Calculated properties

Q: What does r²SCAN give for an O vacancy holding one H (charge 0; as H on metal; the missing O was bonded to 3 Ga and 1 Zn; nearest metals Ga at 1.6 Å, Ga at 1.9 Å, Ga at 2.3 Å, Zn at 2.7 Å and Ga at 3.4 Å) in amorphous gallium-zinc oxide (5:1 Ga:Zn) (remark: not checked against measurements; a learned potential made the glass; this form is never the stable one in HSE06)?
A: The standard deviation of the whole ESR pattern from In, Ga and H hyperfine splittings is 89.7 mT, the standard deviation of the whole ESR pattern from In, Ga and H hyperfine splittings (without the nucleus that adds most) is 28.4 mT and the participation ratio of the spin (as a share of a cell of about 170 atoms) is 0.039.

Q: What does HSE06 on r²SCAN geometries give for heavily doped InAs (F-43m) with 3.7% substitution of As by C ([C] = 6.6×10²⁰ cm⁻³) (periodic impurity array (q = 0), undoped r2SCAN+rVV10 latt. params., w/o SOC) (remark: not checked against measurements)?
A: The Fermi level below the valence band edge is 0.205 eV and the Fermi level below the conduction band edge is 0.469 eV.

Task: estimate the HSE06-D3//r²SCAN+rVV10 result for Ti(NMe2)4 adsorbed on hydroxylated anatase TiO2(001), with 4.7 terminal OH per nm² (coverage 0.78 per nm², reacted: TiC8H25N4 (with H from the surface, on O)) (remark: not checked against measurements; the real surface's reconstruction is left out; other products may be lower).
Answer: reactive adsorption energy from the gas (negative if exothermic) -2.13 eV

Q: What does transition-state theory on r²SCAN+rVV10 give for the reaction Zr(NMe2)4 → Zr(NMe2)3* + NMe2* (Zr(NMe2)4 = tetrakis(dimethylamido)zirconium) at a full inhibitor layer of (dimethylamino)trimethylsilane (bound by SiMe3(NMe2) + H* → SiC3H9* + C2H7N; 3.0 per nm²), less one molecule per cell, on hydroxylated monoclinic ZrO2(-111), with 4.5 bridging OH per nm² (1.33 nm² cell, gas at 10 Pa) (remark: not checked against measurements; from a constrained structure, not a true saddle; other bonds change too; with estimated vibrations)?
A: The log10 of the prefactor of the reaction from the adsorbed state in s⁻¹ (250 °C) is 11.0 and the log10 of the rate constant of the reaction from the adsorbed state in s⁻¹ (250 °C) is 2.3.

Q: What does HSE06-D3(BJ)//r²SCAN+rVV10 give for the etch step (*O)3Ti(OH) + HCl(g) → (*O)3TiCl + H2O(g) (HCl replacing OH; Ti in place of the reacting Si atom) on α-cristobalite SiO2(101) slab terminated by 4.9 single Si–OH groups per nm² of surface (A_cell = 1.63 nm²) (remark: not checked against measurements)?
A: The adsorption energy before reaction (negative if bound) is -0.41 eV, the reaction energy (from the separated reactants to the separated products) is -0.32 eV, the reaction energy (from the separated reactants to the adsorbed products, before desorption) is -0.91 eV and the desorption energy of the gaseous product is 0.59 eV.

Task: estimate the r²SCAN-D4/SMD//B3LYP-D4 result for F⁻ attack on a MoO2(OH)-OMoO2OH cluster representing MoO3 with Mo–O bond rupture in aqueous medium (explicit solvation by 3 further H2O, 1 mol dm⁻³ etchant, mechanism in which the metal first coordinates the new ligand) (remark: this method missed its lab check; the vibrations don't confirm a saddle; the metal has fewer neighbors than in many solids, so may react far more easily than its film; the metal may hold too few waters; ωB97M-V's barriers on metals are below measured ones; forms with a further bridge, which can be much lower, were left out).
Answer: Gibbs energy barrier at 25 °C (largest rise from the reactants or any minimum reached first) 21.5 kJ/mol and log10 of the Eyring rate per bond in s⁻¹ (25 °C, 1 mol/L of etchant) 9.0

Q: What does r²SCAN-D4//ωB97X-D3(BJ) give for the gas-phase electron-impact dissociative ionization TiCl3Br + e⁻ → Cl⁺ + TiCl2Br + 2e⁻ (remark: not checked against measurements)?
A: The thermochemical threshold energy at 0 K is 17.19 eV.

Q: What does HSE06 give for a Si dangling bond (backed by three N) near the interface of SiO2 on Si3N4 (distance from interface 1 into the amorphous Si3N4: 2.0 Å) (remark: one site in one model)?
A: The net spin moment (charge state +1) is 0.00 μB, the length of the Si atom's shortest bond, to N (charge state +1) is 1.638 Å and the intrinsic atomic orbital (IAO) charge of the Si atom (charge state +1) is 1.54 e.

Q: What does scalar-relativistic LDA give for a pair of neutral Zr and Te atoms in vacuum (lowest-lying state found, measured from the free-atom dissociation limit) (remark: not checked against measurements)?
A: The interaction energy (0.35 Å apart) is 8193.6 eV, the interaction energy (0.4 Å apart) is 5615.2 eV, the interaction energy (0.45 Å apart) is 4010.7 eV, the interaction energy (0.5 Å apart) is 2977.0 eV, the interaction energy (0.6 Å apart) is 1719.1 eV and the interaction energy (0.7 Å apart) is 1009.5 eV.

Q: What does rev-vdW-DF2 give for the reaction 1/2 [Al(N(CH3)2)3]2(g) + CoCp(CO)2(g) + H2(g) → CoAl(s) + CH3CHCH2(g) + 3 CH3NCH2(g) + C2H4(g) + 2 CO(g) (remark: this method missed its lab check, putting depositions too far uphill)?
A: The electronic reaction energy is 5.02 eV, the reaction free energy with each gas at 1 bar (200 °C) is 1.02 eV, the reaction free energy with each gas at 1 bar (300 °C) is 0.25 eV and the reaction free energy with each gas at 1 bar (400 °C) is -0.52 eV.

Q: What does ωB97M-V//ωB97X-D3(BJ) give for the pre-reaction complex in the gas-phase reaction of WF6 with Si(NH2)4 to give W(NHSi(NH2)3)F5 and HF (singlet; second reactant: a molecular model of an amino group; surface modeled: silicon nitride) (remark: not checked against measurements)?
A: The enthalpy at 298 K relative to the separated reactants is -49.6 kJ/mol.

Task: estimate the optB86b-vdW on r²SCAN geometries result for a Rh substitutional on Ni in cubic nickel monoaluminide (NiAl) [Pm-3m] (chemical potentials bounded by the elemental phases or spontaneous vacancy formation, competing compounds not considered) (remark: not checked against measurements).
Answer: solution energy (Ni-rich, Rh from bulk Rh) -0.58 eV and solution energy (Al-rich, Rh from bulk Rh) -1.64 eV